{"formula": "SnGeO₂(001)", "sg": "P2₁", "xc": "r2SCAN+rVV10", "ionisation energy by the slab's functional [eV]": 5.27, "electron affinity by the slab's functional [eV]": 3.30}
{"formula": "CaPt3O4", "sg": "Pm-3n", "xc": "r2SCAN+rVV10", "net magnetic moment [μB/atom]": 0.00}
{"formula": "CN|Si2|Br at +2% strain with 20×10¹² holes per cm²", "xc": "LDA (charged gate)", "Stark shift of the gap [meV]": -28, "gate voltage [V]": -6.23, "capacitance-equivalent thickness [nm]": 1.72}
{"formula": "LuRe₂BC", "sg": "Cmcm", "case": "compare: mixture", "xc": "DFT (PBE)", "volume in PBE [Å³ per atom]": 13.26, "formation energy in PBE [eV per atom]": -0.368}